Calculations on CH3O adsorbed on Ru(10-15) precovered with 1.8 PhEt per nm² (1.69 nm² cell, PhEt: ethylbenzene) with rev-vdW-DF2 (remark: this method missed its lab check on clean surfaces; the clean surface's cell may differ in width) yield an adsorption energy penalty vs. the clean surface (positive = weaker binding) of 0.12 eV. With optB88-vdW//rev-vdW-DF2, we obtain for Si2Cl6 adsorbed on Ni/Si-terminated NiSi(111) precovered with 1.9 Me-amd per nm² (1.54 nm² cell, Me-amd: N,N'-dimethylacetamidinate) (remark: the same calculation in rev-vdW-DF2 missed its lab check on clean surfaces; the search may have missed a lower arrangement of the layer; the clean surface's cell may differ in width) an adsorption energy penalty vs. the clean surface (positive = weaker binding) of -0.22 eV. Calculations on HI adsorbed on Mo(110) precovered with 2.3 acac per nm² (1.75 nm² cell, acac: acetylacetonate) with optB88-vdW//rev-vdW-DF2 (remark: the same calculation in rev-vdW-DF2 missed its lab check on clean surfaces; an adsorbed state may be short-lived; the layer has a lower arrangement that the search missed; the clean surface's cell may differ in width) yield an adsorption energy penalty vs. the clean surface (positive = weaker binding) of 0.38 eV.